optB88-vdW//rev-vdW-DF2 gives Rh(acac)(CO)₂* → Rh(CO)₂* + acac* (acac = acetylacetonate) on Rh(111) with a preadsorbed CH₃ layer of 6.4 per nm² (1.57 nm² cell, acac: acetylacetonate) (remark: the same calculation in rev-vdW-DF2 missed its lab check on clean surfaces' barriers; any barrier to entering the layer is left out; DFT didn't follow the whole path) an energy of the transition state relative to the gas-phase reactant of 0.12 eV.
ωB97M-V/SMD//B3LYP-D4 gives the third intermediate in breaking the Si-O bond of the SiO₂ model cluster SiF₃-OSi(OH)₃ with water, in water (1 further explicit water, in pure water, associative path; at this point: adduct) a Si-O Wiberg bond order (bond to the leaving group) of 0.39, an intrinsic atomic orbital charge on the central Si of 2.04 e and an intrinsic atomic orbital charge on the leaving O of -0.86 e.
LAK on r2SCAN geometries gives heavily arsenic-doped ZnSe (F-43m, 1.4×10²¹ dopant atoms/cm³ on 6.25% of the selenium sites) (without spin-orbit coupling, periodic arrangement of neutral dopant atoms, undoped bulk r2SCAN cell dimensions) (remark: not checked against measurements) a mean energy of the As p level in the valence band (above the valence band edge) of -0.52 eV, a bottom of the As p level in the valence band (above the valence band edge) of -0.60 eV, a top of the As p level in the valence band (above the valence band edge) of -0.44 eV, a filling of the As p level in the valence band of 100 % and a share on As of the As p level in the valence band of 29 %.
DD-r2SCAN gives the (O_As + V_Ga) complex in GaAs (gallium arsenide) (spin magnetic moments of 1 and 0 μB in charge states -1 and -2, respectively) (remark: such barriers missed their lab check, and real ones can be far lower) a classical capture barrier from the configuration-coordinate curves (electron capture at charge -1) of 0.28 eV, a Marcus capture barrier (electron capture at charge -1) of 0.60 eV and a Marcus capture barrier (hole capture at charge -2) of 0.16 eV.
r2SCAN+rVV10 gives the reaction In-O + NH3 → In-NH2 + H-O of one molecule with one In-O bond in a-InGaZnO₄ (one representative scissile bond (2.14 Å), attacked In centre bound to 6 O, leaving-group O bound to 1 Ga and 2 In at 120° and 131° to the scissile bond) (remark: this method missed its lab check on reaction energies; a learned potential made the glass; other bonds change too; the search is unsure in glasses with a metal) a free energy of reaction (each gas at 1 bar, 25 °C) of 1.96 eV, a free energy of reaction (each gas at 1 bar, 400 °C) of 2.65 eV and a free energy of reaction (each gas at 1 bar, 900 °C) of 3.52 eV.
transition-state theory with Eckart tunneling on PBE0-D3(BJ)//ωB97X-D3(BJ) gives the protolytic elimination of HCl from ZrCl₄ + CH₃CH₂OH to form Zr(CH₃CH₂O)Cl₃ in the gas phase (remark: the same calculation in ωB97M-V missed its lab check on rates) a log10 of the rate constant in cm³ molecule⁻¹ s⁻¹ (100 °C, high-pressure limit) of -13.6, a log10 of the rate constant in cm³ molecule⁻¹ s⁻¹ (200 °C, high-pressure limit) of -13.7, a log10 of the rate constant in cm³ molecule⁻¹ s⁻¹ (300 °C, high-pressure limit) of -13.8 and a log10 of the rate constant in cm³ molecule⁻¹ s⁻¹ (400 °C, high-pressure limit) of -13.8.
r2SCAN+rVV10 gives a zero-bias MIM junction of FE Hf₀.₅Zr₀.₅O₂(001) (Pca2_1) with Mo(110) on both sides (8 cation planes, ordered alloy film, bcc Mo strained in-plane to the film, monodomain with abrupt interfaces, P from cubic fluorite, top electrode's first atomic layer swapped entirely for Ti) (remark: not checked against measurements; a band edge is near the Fermi level in r2SCAN+rVV10, so carriers may spill into the film; electrons in the film probably pin an interface's barrier; such voltages were far off in lab checks, mostly with the wrong sign) a built-in voltage (top electron barrier minus bottom, at zero displacement field) of -0.92 V.
DFT-PBEsol predicts that P21/c HfO₂ with 6.25% of the cations replaced by Sr, charge-balanced by O vacancies at 3.12% site concentration (epitaxially strained to the (001) plane of the polar phase at 0% biaxial strain, in its own lowest-energy orientation, single Hf₃₀Sr₂O₆₂ SQS) (remark: not checked against measurements) has an energy relative to the polar Pca21 film of -11.5 meV per formula unit.
DFT-r2SCAN predicts that a Zn atom (bonded to 4 O; 2.69 Å from the defect) at an O vacancy (charge +2; the missing O was bonded to 1 In, 1 Ga and 1 Zn; nearest metals In at 2.2 Å, Ga at 2.5 Å, Zn at 2.7 Å, Zn at 2.7 Å and In at 3.5 Å) in a-In–Ga–Zn–O with cation ratio In:Ga:Zn = 3:2:1 (remark: such values missed their lab check; a learned potential made the glass) has a quadrupole coupling C_Q of ⁶⁷Zn of -17.7 MHz and a field-gradient asymmetry η of 0.48.
PBEsol on r2SCAN geometries predicts that Sc diffusing by the vacancy mechanism in Mo₃Al (Pm-3n, cubic) (at a Mo lattice site with a paired Mo vacancy, rich limits bounded by the pure elements or by spontaneously forming vacancies, no competing compounds included) (remark: the same calculation in r2SCAN missed its lab check; an upper bound; diffusion in real samples may be far faster) has an activation energy of diffusion with equilibrium vacancies (Mo-rich) of 6.54 eV and an activation energy of diffusion with equilibrium vacancies (Al-rich) of 6.22 eV.
RPBE//rev-vdW-DF2 gives CH₃CNH* → CH₂CNH* + H* on Pt(111) an activation barrier from the adsorbed reactant of 1.62 eV.
HSE06 ΔSCF on r2SCAN+rVV10 geometries gives an O atom (bonded to H and O; donating an H bond to O) of intact adsorbed H2O2 on hydroxyl-covered anatase TiO₂(001) with a terminal OH density of 4.7 × 10¹⁴ cm⁻² (at a coverage of 0.78/nm²) (remark: the real surface's full reconstruction is left out; less sure, as electrons probably drifted into a level that the hole pulls down) a core-level O 1s binding energy (from the vacuum level of the adsorbate-free surface, calibrated to one measured line) of 539.58 eV and a core-level O 1s binding-energy shift (relative to the substrate's own line) of 3.82 eV.
r2SCAN+rVV10 gives a single O adatom on a clean WC(0001) slab terminated by W (remark: not checked against measurements) an adsorption energy from the free atom (negative if bound) of -7.745 eV.
RPBE on rescaled r2SCAN geometries predicts that an excess helium atom in a-Ru₅₀Ta₅₀ (energetically most favourable site in one cell, with tantalum neighbours 1.98, 2.13 and 2.56 Å away, ZPVE omitted) (remark: not checked against measurements; a learned potential made the glass) has a solution energy at the most stable site (per atom, from He gas) of 2.54 eV.
LDA on r2SCAN+rVV10 geometries predicts that a free-standing (110) film of 6 cation layers cut from rutile (P42/mnm) GeO2 (2×1 cell, bare, doped with 2 Al for Ge and 1 O vacancy per 36 Å² cell, dopants in the outermost cation layer) (remark: not checked against measurements) has a solution energy (taking up corundum and giving off rutile GeO2) of 0.295 eV per Al and a change on doping in the vacuum-level step (face near the dopants minus far face) of -0.67 eV.
ωB97M-V/SMD//B3LYP-D4 gives the second transition state in the aqueous oxidation of the Si-Si bond of SiF3-SiH3 (a cluster model of silicon) by H2O2 with F⁻ (3 further explicit waters, etchant at 1 mol/L, its parts already together, multistep oxidation; at this point: Si-O forms and 2 H transfers) a Si-Si Wiberg bond order (bond to the leaving group) of 0.79, an intrinsic atomic orbital charge on the central Si of 1.66 e, an intrinsic atomic orbital charge on the leaving Si of 0.20 e and a Si-O Wiberg bond order (forming bond) of 0.47.